First-principles data

r2SCAN gives InNbO4 (space group C2/m, No. 12) a density of 5.26 g/cm³, an energy above competing phases of 45 meV/atom and a cohesive energy of 5.83 eV/atom.
r2SCAN+rVV10 gives Sc4Te3Se (space group Cmmm, No. 65) a bulk modulus of 74 GPa.
r2SCAN gives KPd4Sn2 (space group I4/mcm, No. 140) a bulk modulus of 97 GPa.
r2SCAN+rVV10 gives Na3Os4O12 (space group Im-3, No. 204) a density of 7.97 g/cm³, an energy above competing phases of 30 meV/atom, a cohesive energy of 5.15 eV/atom and a states at Fermi level of 0.54 per eV per atom.
r2SCAN+rVV10 predicts that MoSi2-type TaNi2 has a density of 12.92 g/cm³, an energy above competing phases of 8 meV/atom, a cohesive energy of 6.37 eV/atom and a states at Fermi level of 0.39 per eV per atom.
r2SCAN+rVV10 predicts that Cu2CdSiS4 (space group Pc) has an energy of formation of -0.63 eV/atom.
r2SCAN gives Ta4Ru (space group R-3m) a volume of 16.9 Å³/atom.
r2SCAN predicts that Mg4CdSe5 (space group P3m1) has a volume of 26.8 Å³/atom.
r2SCAN predicts that Mg2Pd5Cu (space group Pbam, No. 55) has an adsorption energy of H by r2SCAN of -0.69 eV, an adsorption energy of S by r2SCAN of -1.595 eV and an adsorption energy of H less that of S by r2SCAN of 0.91 eV.
r2SCAN+rVV10 predicts that the (121) facet of AgAlSnTe4 (space group I-4, No. 82) has a surface energy of 0.47 J/m2.
HSE06 predicts that Ag8Hg4NiGe3O16 (space group P1, No. 1) has a calculated band gap of 0.85 eV.
r2SCAN gives the (011) surface of NdCu2Mn5O12 (space group Immm) a surface energy of 1.37 J/m2.